1. TiCuAl4 (space group I4/mmm, #139): DFT-PBEsol density 4.16 g/cc, energy relative to the most stable decomposition products 29 meV per atom, DOS at the Fermi level 0.42 per eV per atom
2. Ac3Pd4 (space group R-3, #148): DFT (r2SCAN) density 10.19 g/cc, energy relative to the most stable decomposition products 19 meV per atom, cohesive energy Ec 4.68 eV/atom, DOS at the Fermi level 0.49 per eV per atom
3. RbScO2 (space group P63/mmc, #194): DFT (r2SCAN) density 4.61 g/cc, energy relative to the most stable decomposition products -27 meV per atom, cohesive energy Ec 5.55 eV/atom
4. 6R-CaGe2 (space group R-3m, #166): DFT (r2SCAN) density 4.39 g/cc, energy relative to the most stable decomposition products -43 meV per atom, cohesive energy Ec 3.84 eV/atom, DOS at the Fermi level 0.11 per eV per atom
5. Sc2TcRu (space group Fm-3m, #225): DFT (r2SCAN) density 7.23 g/cc, energy relative to the most stable decomposition products 210 meV per atom, cohesive energy Ec 5.42 eV/atom, DOS at the Fermi level 1.16 per eV per atom
6. KICl2 (space group Pnma): r²SCAN+rVV10 density 3.25 g/cc, energy relative to the most stable decomposition products 9 meV per atom, cohesive energy Ec 2.55 eV/atom
7. B1 CsH: r²SCAN+rVV10 density 3.58 g/cc, cohesive energy Ec 1.85 eV/atom; vs lab value: density = 3.4 g/cm³ (B1), cohesive energy = 82 kcal/mol (atomization energy per formula unit)
8. BeTe (space group P63mc, #186): DFT (r2SCAN) density 5.01 g/cc, energy relative to the most stable decomposition products -463 meV per atom, cohesive energy Ec 3.50 eV/atom; vs lab value: BeTe (F-43m): density = 5.09 g/cm³, cohesive energy = 661 kJ/mol, or 3.43 eV per atom (heats of formation)
9. NaCdSb (space group P-43m): DFT (r2SCAN) density 5.19 g/cc, cohesive energy Ec 1.97 eV/atom, DOS at the Fermi level 0.011 per eV per atom
10. Ca2LuInTe4 (space group Cmmm, #65): DFT (r2SCAN) density 5.57 g/cc, cohesive energy Ec 3.98 eV/atom
11. ZrRuOsSn (space group F-43m): r²SCAN+rVV10 density 12.49 g/cc, energy relative to the most stable decomposition products 23 meV per atom, cohesive energy Ec 6.68 eV/atom
12. TiSnO3 (space group R3m, #160): r²SCAN+rVV10 density 5.72 g/cc, energy relative to the most stable decomposition products 104 meV per atom, cohesive energy Ec 5.90 eV/atom
13. Ti6CuCd (space group Pm-3): DFT (r2SCAN) density 5.81 g/cc, energy relative to the most stable decomposition products 71 meV per atom, cohesive energy Ec 4.14 eV/atom, DOS at the Fermi level 0.95 per eV per atom
14. Ta5Ru3 (space group Im-3m, #229): DFT (r2SCAN) density 15.53 g/cc, energy relative to the most stable decomposition products 11 meV per atom, cohesive energy Ec 7.69 eV/atom, DOS at the Fermi level 0.65 per eV per atom
15. Rb2CuTaTe4 (space group Fddd, #70): r²SCAN+rVV10 density 5.33 g/cc, cohesive energy Ec 3.76 eV/atom
16. HfZrCl8 (space group C2, #5): r²SCAN+rVV10 density 3.53 g/cc, energy relative to the most stable decomposition products 21 meV per atom, cohesive energy Ec 4.46 eV/atom